{"compound": "an isolated pair of neutral Kr and Pd atoms", "system": "lowest electronic state found, head-on collision, by centre-of-mass energy", "method": "scalar-relativistic Hartree-Fock", "remark": "not checked against measurements", "minimum approach distance at an energy of 1000 eV [angstrom]": 0.659, "minimum approach distance at an energy of 3000 eV [angstrom]": 0.4684}
{"compound": "an isolated pair of neutral Sc and Xe atoms", "system": "lowest electronic state found, head-on collision, by centre-of-mass energy", "method": "scalar-relativistic CCSD(T)", "remark": "not checked against measurements", "minimum approach distance at an energy of 1000 eV [angstrom]": 0.614, "minimum approach distance at an energy of 3000 eV [angstrom]": 0.4252}
{"compound": "free pair of neutral palladium and mercury atoms", "system": "lowest state found, impact parameter b = 0, vs. Ecm", "method": "scalar-relativistic PBE0", "remark": "not checked against measurements", "minimum approach distance at an energy of 1000 eV [angstrom]": 0.749, "minimum approach distance at an energy of 3000 eV [angstrom]": 0.551}
{"compound": "free pair of neutral helium and lutetium atoms", "system": "lowest state found, impact parameter b = 0, vs. Ecm", "method": "scalar-relativistic LDA", "remark": "not checked against measurements", "minimum approach distance at an energy of 1 eV [angstrom]": 1.708, "minimum approach distance at an energy of 3 eV [angstrom]": 1.458, "minimum approach distance at an energy of 10 eV [angstrom]": 1.183, "minimum approach distance at an energy of 30 eV [angstrom]": 0.922, "minimum approach distance at an energy of 100 eV [angstrom]": 0.658, "minimum approach distance at an energy of 300 eV [angstrom]": 0.4648}
{"compound": "free pair of neutral gallium and gold atoms", "system": "lowest state found, impact parameter b = 0, vs. Ecm", "method": "scalar-relativistic ωB97M-V", "remark": "not checked against measurements", "minimum approach distance at an energy of 1000 eV [angstrom]": 0.673, "minimum approach distance at an energy of 3000 eV [angstrom]": 0.497}
{"compound": "an isolated pair of neutral Li and Zr atoms", "system": "lowest electronic state found, head-on collision, by centre-of-mass energy", "method": "scalar-relativistic LDA", "remark": "not checked against measurements", "minimum approach distance at an energy of 1000 eV [angstrom]": 0.310, "minimum approach distance at an energy of 3000 eV [angstrom]": 0.1782}
{"compound": "free pair of neutral chromium and iridium atoms", "system": "lowest state found, impact parameter b = 0, vs. Ecm", "method": "scalar-relativistic Hartree-Fock", "remark": "not checked against measurements", "minimum approach distance at an energy of 300 eV [angstrom]": 0.853, "minimum approach distance at an energy of 1000 eV [angstrom]": 0.641, "minimum approach distance at an energy of 3000 eV [angstrom]": 0.4612}
{"compound": "free pair of neutral xenon and cesium atoms", "system": "lowest state found, impact parameter b = 0, vs. Ecm", "method": "scalar-relativistic Hartree-Fock", "remark": "not checked against measurements", "minimum approach distance at an energy of 1 eV [angstrom]": 3.088, "minimum approach distance at an energy of 3 eV [angstrom]": 2.684, "minimum approach distance at an energy of 10 eV [angstrom]": 2.242, "minimum approach distance at an energy of 30 eV [angstrom]": 1.839, "minimum approach distance at an energy of 100 eV [angstrom]": 1.401, "minimum approach distance at an energy of 300 eV [angstrom]": 1.058}
{"compound": "free pair of neutral hydrogen and osmium atoms", "system": "lowest state found, impact parameter b = 0, vs. Ecm", "method": "scalar-relativistic PBE0", "remark": "not checked against measurements", "minimum approach distance at an energy of 300 eV [angstrom]": 0.3721, "minimum approach distance at an energy of 1000 eV [angstrom]": 0.2238, "minimum approach distance at an energy of 3000 eV [angstrom]": 0.1301}
{"compound": "an isolated pair of neutral Zn and I atoms", "system": "lowest electronic state found, head-on collision, by centre-of-mass energy", "method": "scalar-relativistic LDA", "remark": "not checked against measurements", "minimum approach distance at an energy of 1000 eV [angstrom]": 0.643, "minimum approach distance at an energy of 3000 eV [angstrom]": 0.4598}
{"compound": "an isolated pair of neutral V and Ru atoms", "system": "lowest electronic state found, head-on collision, by centre-of-mass energy", "method": "scalar-relativistic LDA", "remark": "not checked against measurements", "minimum approach distance at an energy of 1 eV [angstrom]": 1.420, "minimum approach distance at an energy of 3 eV [angstrom]": 1.389, "minimum approach distance at an energy of 10 eV [angstrom]": 1.311, "minimum approach distance at an energy of 30 eV [angstrom]": 1.182, "minimum approach distance at an energy of 100 eV [angstrom]": 0.986, "minimum approach distance at an energy of 300 eV [angstrom]": 0.793}
{"compound": "an isolated pair of neutral Sc and Bi atoms", "system": "lowest electronic state found, head-on collision, by centre-of-mass energy", "method": "scalar-relativistic MP2", "remark": "not checked against measurements; lacks spin-orbit coupling, which matters here", "minimum approach distance at an energy of 1 eV [angstrom]": 2.054, "minimum approach distance at an energy of 3 eV [angstrom]": 1.954, "minimum approach distance at an energy of 10 eV [angstrom]": 1.761, "minimum approach distance at an energy of 30 eV [angstrom]": 1.492, "minimum approach distance at an energy of 100 eV [angstrom]": 1.182}
{"compound": "an isolated pair of neutral As and La atoms", "system": "lowest electronic state found, head-on collision, by centre-of-mass energy", "method": "scalar-relativistic Hartree-Fock", "remark": "not checked against measurements", "minimum approach distance at an energy of 1 eV [angstrom]": 2.147, "minimum approach distance at an energy of 3 eV [angstrom]": 2.018, "minimum approach distance at an energy of 10 eV [angstrom]": 1.787, "minimum approach distance at an energy of 30 eV [angstrom]": 1.526, "minimum approach distance at an energy of 100 eV [angstrom]": 1.210, "minimum approach distance at an energy of 300 eV [angstrom]": 0.928}
{"compound": "an isolated pair of neutral I and Xe atoms", "system": "lowest electronic state found, head-on collision, by centre-of-mass energy", "method": "scalar-relativistic MP2", "remark": "not checked against measurements", "minimum approach distance at an energy of 1 eV [angstrom]": 2.689, "minimum approach distance at an energy of 3 eV [angstrom]": 2.397, "minimum approach distance at an energy of 10 eV [angstrom]": 2.048, "minimum approach distance at an energy of 30 eV [angstrom]": 1.706, "minimum approach distance at an energy of 100 eV [angstrom]": 1.342, "minimum approach distance at an energy of 300 eV [angstrom]": 1.037}
{"compound": "an isolated pair of neutral P and Ir atoms", "system": "lowest electronic state found, head-on collision, by centre-of-mass energy", "method": "scalar-relativistic ωB97M-V", "remark": "not checked against measurements; lacks spin-orbit coupling, which matters here", "minimum approach distance at an energy of 1 eV [angstrom]": 1.593, "minimum approach distance at an energy of 3 eV [angstrom]": 1.545, "minimum approach distance at an energy of 10 eV [angstrom]": 1.434, "minimum approach distance at an energy of 30 eV [angstrom]": 1.269, "minimum approach distance at an energy of 100 eV [angstrom]": 1.039, "minimum approach distance at an energy of 300 eV [angstrom]": 0.815}
{"compound": "free pair of neutral potassium and tin atoms", "system": "lowest state found, impact parameter b = 0, vs. Ecm", "method": "scalar-relativistic LDA", "remark": "not checked against measurements", "minimum approach distance at an energy of 1 eV [angstrom]": 2.239, "minimum approach distance at an energy of 3 eV [angstrom]": 2.034, "minimum approach distance at an energy of 10 eV [angstrom]": 1.726, "minimum approach distance at an energy of 30 eV [angstrom]": 1.434, "minimum approach distance at an energy of 100 eV [angstrom]": 1.114, "minimum approach distance at an energy of 300 eV [angstrom]": 0.838}